Calculated properties

| formula | space group | case | method | mean distance to the nearest neighbour [Å] | distance between the film's outermost nuclei [Å] | shortest distance between two atoms [Å] |
|---|---|---|---|---|---|---|
| Ti₅Fe₄Rh(110) surface | P4/mmm, #123 | d_slab = 4.2 Å | PBEsol | 2.366 | 2.111 | 2.343 |